Simulation summary

| Crystal | Space group | Case | Method | Result |
|---|---|---|---|---|
| Y8As3Te4Se | R-3m, rhombohedral | neutral Te vacancy (V_Te) (site 2 of 2), 32-atom host supercell | r²SCAN+SOC | density of states within about 0.4 eV of the Fermi level 0.399 states/eV per atom |
| (110) M-type TaGdO4 surface | - | t_film = 14.4 Å | PBEsol | net moment 1.17 μB per atom |